Relaxed structures from a DFT study of the reaction SiH2Cl2* → SiH2Cl* + Cl* on Co/Si-terminated CoSi(100) precovered with 3.4 CO per nm²

They can include metastable forms and reference structures, such as a clean host or a free molecule. Learned potentials proposed many of the starting structures, and made any amorphous part.

A slab (C4Co48O4Si48), relaxed in rev-vdW-DF2 with the first 48 atoms held:
104
Lattice="12.4992 0 0 -3.1248 9.3744 0 0 0 25" pbc="T T F"
Co 0 2.219 6
Co 6.25 2.219 6
Co 3.125 5.344 6
Co 9.374 5.344 6
Co 0 8.469 6
Co 6.25 8.469 6
Si 0.983 0 6.055
Si 7.232 0 6.055
Si 4.107 3.125 6.055
Si 10.357 3.125 6.055
Si 0.983 6.25 6.055
Si 7.232 6.25 6.055
Si 4.687 0.58 6.874
Si 10.937 0.58 6.874
Co 2.468 1.562 6.929
Co 8.718 1.562 6.929
Si 1.562 3.704 6.874
Si 7.812 3.704 6.874
Co -0.657 4.687 6.929
Co 5.593 4.687 6.929
Si -1.562 6.829 6.874
Si 4.687 6.829 6.874
Co 2.468 7.812 6.929
Co 8.718 7.812 6.929
Co 4.687 2.468 8.21
Co 10.937 2.468 8.21
Co 1.562 5.593 8.21
Co 7.812 5.593 8.21
Co -1.562 8.718 8.21
Co 4.687 8.718 8.21
Si 0.58 1.562 8.264
Si 6.829 1.562 8.264
Si 3.704 4.687 8.264
Si 9.954 4.687 8.264
Si 0.58 7.812 8.264
Si 6.829 7.812 8.264
Co 5.344 0 9.139
Co 11.594 0 9.139
Si 3.125 0.983 9.084
Si 9.374 0.983 9.084
Co 2.219 3.125 9.139
Co 8.469 3.125 9.139
Si 0 4.107 9.084
Si 6.25 4.107 9.084
Co -0.906 6.25 9.139
Co 5.344 6.25 9.139
Si 3.125 7.232 9.084
Si 9.374 7.232 9.084
Co 0.015 2.211 10.42
Co 6.257 2.226 10.423
Co 3.132 5.349 10.427
Co 9.392 5.354 10.425
Co 0.01 8.457 10.419
Co 6.264 8.473 10.419
Si 7.235 0.009 10.488
Si 4.108 3.127 10.496
Si 10.361 3.131 10.484
Si 0.984 6.247 10.505
Si 7.24 6.261 10.491
Si -2.141 9.37 10.495
Si 4.695 0.569 11.303
Si 10.953 0.567 11.293
Co 2.484 1.533 11.299
Co 8.704 1.571 11.338
Si 1.566 3.687 11.305
Si 7.828 3.696 11.294
Co -0.635 4.652 11.309
Co 5.581 4.694 11.348
Si -1.547 6.811 11.304
Si 4.705 6.82 11.293
Co 2.465 7.819 11.346
Co 8.72 7.814 11.359
Co 10.967 2.448 12.582
Co 4.73 2.451 12.621
Co 1.613 5.597 12.633
Co 7.848 5.568 12.591
Co -1.509 8.724 12.615
Co 4.737 8.696 12.594
Si 0.591 1.53 12.862
Si 6.849 1.493 12.863
Si 3.73 4.629 12.879
Si 9.981 4.633 12.865
Si 6.855 7.742 12.865
Si 0.6 7.774 12.88
Si 3.185 0.933 13.44
Si 9.448 0.891 13.422
Co 2.195 3.05 13.417
Si 6.33 4.011 13.431
Co -0.926 6.176 13.407
Si 3.215 7.142 13.433
Si 0.082 4.041 13.468
Si 9.476 7.143 13.471
Co 8.488 2.998 13.561
Co 5.375 6.121 13.569
Co 2.256 9.239 13.565
Co 8.475 9.264 13.552
C 5.437 0 15.313
C 11.716 0.019 15.299
C 8.611 3.149 15.305
C 5.465 6.259 15.315
O 11.791 0.124 16.447
O 5.486 0.108 16.462
O 8.695 3.264 16.451
O 5.537 6.373 16.462
